DFT results

Compound & Space group & Case & experiment & Theory & Result \\
\hline
L12 AlFe₃ & - & - & AlFe3 (Fm-3m): ordered moment 1.46 μB (for Fe, Fe II site, average) & PBEsol & near-Fermi-level density of states (DOS, window half-width ≈ 0.4 eV) 0.734 states/eV per atom; electron spin polarization in an energy window around EF -24.42 %; largest atomic spin magnetic moment 2.275 μB \\
orthorhombic PdNiGe₂(100) slab & Pmn2₁ & 5.3 Å film & - & PBE & electron work function 4.37 eV \\